Simulation summary

| formula | symmetry | case | method | median phonon mean free path for heat conduction [nm] | median speed of heat-carrying phonons [km/s] | median lifetime of the phonons responsible for heat conduction [ps] |
|---|---|---|---|---|---|---|
| monoclinic Cr2MnS4 | C2/m | T = 600 K | r²SCAN | 9.9 | 3.0 | 3.3 |
| trigonal Ti2HfS6 | P-31m | T = 300 K | r2SCAN+rVV10 | 92 | 3.0 | 30 |
| tetragonal Al2CuAgSe4 | I-42m | T = 300 K | r²SCAN | 25 | 2.1 | 11 |
| monoclinic Mn2CoO6 | C2/m | T = 300 K | r2SCAN+U+rVV10 | 93 | 5.2 | 17 |
| monoclinic ZrO2 | P21/c | T = 300 K | r²SCAN | 25 | 3.6 | 6.3 |
| cubic Pt2La2O7 | Fd-3m | T = 300 K | r²SCAN | 140 | 2.7 | 49 |
| trigonal MnSrTeO6 | P312 | T = 300 K | r2SCAN+U | 36 | 2.9 | 13 |
| cubic Sn2Ag3Ge3P6 | I-43m | T = 600 K | r²SCAN | 7.7 | 1.9 | 3.3 |
| monoclinic Ho3LiGe2O8F2 | C2/c | T = 600 K | r²SCAN | 15 | 2.8 | 5.3 |
| corundum-type Ta2Mg4O9 | - | T = 600 K | r²SCAN | 27 | 3.5 | 6.9 |
| rhombohedral Au3AsS3 | R3c | T = 300 K | r²SCAN | 7.5 | 0.86 | 10 |
| cubic BeZn3Se4 | P-43m | T = 300 K | r²SCAN | 130 | 2.2 | 48 |
| Ba3CoRu2O9 | P-3m1 | at 300 K | r2SCAN+U | 37 | 3.0 | 11 |
| orthorhombic MnMgBaS3 | Cmcm | T = 300 K | r²SCAN | 8.8 | 2.2 | 4.0 |
| Ca2P2Se6 | R-3 | at 300 K | r2SCAN+rVV10 | 28 | 1.8 | 13 |
| BaCa2Te3 | P-3m1 | at 600 K | r2SCAN+rVV10 | 12 | 1.8 | 6.5 |
| SnAs2O4 | P21/c | at 300 K | r²SCAN | 11 | 1.7 | 6.4 |
| rhombohedral RuY6O12 | R-3 | T = 600 K | r²SCAN | 13 | 3.4 | 3.3 |
| Bi2ZnMnO6 | R3 | at 300 K | r2SCAN+U | 36 | 2.4 | 15 |
| monoclinic Ga2Cu2Te3S | C2 | T = 300 K | r2SCAN+rVV10 | 120 | 2.1 | 52 |
| monoclinic FeTeO3F | P21/c | T = 600 K | r2SCAN+U | 21 | 2.5 | 6.9 |
| WNi4 | I4/m | at 600 K | r²SCAN | 8.0 | 2.7 | 3.2 |
| orthorhombic InBiBa2Se5 | Cmc21 | T = 300 K | r2SCAN+rVV10 | 19 | 1.5 | 11 |
| Na6CdO4 | P42/nmc | at 300 K | r²SCAN | 37 | 2.9 | 11 |
| Ba3Sn2 | P43212 | at 600 K | r²SCAN | 9.6 | 1.6 | 5.1 |
| rhombohedral SnZrNi2O6 | R3 | T = 600 K | r2SCAN+U | 37 | 3.4 | 8.0 |
| hexagonal HfAg2F6 | P-62m | T = 300 K | r²SCAN | 2.4 | 2.0 | 1.1 |
| Hf2Si | I4/mcm | at 600 K | r²SCAN | 94 | 2.3 | 44 |
| AlPSeS3 | P1 | at 600 K | r²SCAN | 22 | 2.5 | 8.1 |
| rhombohedral FeInB2O6 | R-3 | T = 300 K | r2SCAN+U | 61 | 3.8 | 13 |
| NaC2O2 | P21/c | at 300 K | r²SCAN | 6.9 | 2.6 | 2.7 |
| triclinic PdCu2O4 | P-1 | T = 600 K | r²SCAN | 21 | 3.0 | 5.9 |